LuTaO₄ [No. 36] was studied in DFT (r2SCAN), where its distance from Ta to its farthest first-shell neighbor equals 2.147 Å.

Within DFT (r2SCAN), ZrTa₄Mo [No. 38] is found to have a distance from Ta to its farthest first-shell neighbor of 3.498 Å.

Na₃TaF₈ [No. 15] (at 4 GPa) was studied in DFT (r2SCAN), where its distance from Ta to its farthest first-shell neighbor equals 2.045 Å and its volume strain εV equals -6.265 %.

TaAs₂ [No. 12] ((001) plane strained biaxially by -1%) was studied in DFT (r2SCAN), where its distance from Ta to its farthest first-shell neighbor equals 3.388 Å and its strain perpendicular to the (001) plane equals 0.547 %.

TaMo₂S₃Se₃ [No. 8] ((001) plane strained biaxially by +0.5%) was studied in r²SCAN+D3(BJ), where its distance from Ta to its farthest first-shell neighbor equals 2.575 Å and its strain perpendicular to the (001) plane equals -0.152 %.

Within r²SCAN+D3(BJ), Ta2WSnS8 [Cm] (at 1 GPa) is found to have a distance from Ta to its farthest first-shell neighbor of 2.493 Å and a volume strain εV of -2.287 %.

Within DFT (r2SCAN), TaPt₂Pd [No. 59] ((001) plane strained biaxially by -0.8%) is found to have a distance from Ta to its farthest first-shell neighbor of 2.848 Å and a strain perpendicular to the (001) plane of 0.705 %.

Within DFT (r2SCAN), Ta₃W₃Mo₂ [No. 71] (uniaxial [001] strain of -1.2%) is found to have a distance from Ta to its farthest first-shell neighbor of 2.803 Å and a mean strain normal to the load axis of 0.400 %.

Within DFT (r2SCAN), MoTa₂Nb₄ [No. 12] (at 6 GPa) is found to have a distance from Ta to its farthest first-shell neighbor of 3.320 Å and a volume strain εV of -2.881 %.